Computed values

gaseous TiCpH2, name: (cyclopentadienyl)dihydridotitanium by ωB97M-V//ωB97X-D3(BJ) => Ti 3d character of the orbital vacated on vertical ionization 82 %, Ti 4s character of the orbital vacated on vertical ionization 8 %, residual weight of the vertically ionized orbital after projecting out the occupied free-atom shells 4 %, RMS radius of the orbital vacated by vertical ionization 1.2 angstrom
gaseous Ti(SiH3)Cl3, name: trichloro(silyl)titanium by ωB97M-V//ωB97X-D3(BJ) => Ti 3d character of the orbital vacated on vertical ionization 41 %, Si 3p character of the orbital vacated on vertical ionization 39 %, H 1s character of the orbital vacated on vertical ionization 8 %, Ti 4s character of the orbital vacated on vertical ionization 5 %, residual weight of the vertically ionized orbital after projecting out the occupied free-atom shells 5 %, RMS radius of the orbital vacated by vertical ionization 1.6 angstrom
gaseous TiHCl2, name: dichlorohydridotitanium by ωB97M-V//ωB97X-D3(BJ) => Ti 3d character of the orbital vacated on vertical ionization 76 %, Ti 4s character of the orbital vacated on vertical ionization 13 %, residual weight of the vertically ionized orbital after projecting out the occupied free-atom shells 6 %, RMS radius of the orbital vacated by vertical ionization 1.2 angstrom
gaseous TiBr2, name: titanium dibromide by ωB97M-V//ωB97X-D3(BJ) => Ti 3d character of the orbital vacated on vertical ionization 61 %, Ti 4s character of the orbital vacated on vertical ionization 30 %, Br 4p character of the orbital vacated on vertical ionization 5 %, RMS radius of the orbital vacated by vertical ionization 1.4 angstrom
gaseous TiCl2(NEtMe), name: dichloro(ethylmethylamido)titanium by ωB97M-V//ωB97X-D3(BJ) => Ti 3d character of the orbital vacated on vertical ionization 80 %, Ti 4s character of the orbital vacated on vertical ionization 12 %, residual weight of the vertically ionized orbital after projecting out the occupied free-atom shells 5 %, RMS radius of the orbital vacated by vertical ionization 1.2 angstrom
gaseous Ti(NH2)2, name: diamidotitanium by ωB97M-V//ωB97X-D3(BJ) => Ti 3d character of the orbital vacated on vertical ionization 47 %, Ti 4s character of the orbital vacated on vertical ionization 46 %, residual weight of the vertically ionized orbital after projecting out the occupied free-atom shells 4 %, RMS radius of the orbital vacated by vertical ionization 1.6 angstrom
gaseous TiOBr, name: bromooxotitanium by ωB97M-V//ωB97X-D3(BJ) => Ti 3d character of the orbital vacated on vertical ionization 88 %, Br 4p character of the orbital vacated on vertical ionization 4 %, residual weight of the vertically ionized orbital after projecting out the occupied free-atom shells 6 %, RMS radius of the orbital vacated by vertical ionization 1.1 angstrom
gaseous TiCpCl, name: chloro(cyclopentadienyl)titanium by ωB97M-V//ωB97X-D3(BJ) => Ti 3d character of the orbital vacated on vertical ionization 70 %, Ti 4s character of the orbital vacated on vertical ionization 23 %, RMS radius of the orbital vacated by vertical ionization 1.4 angstrom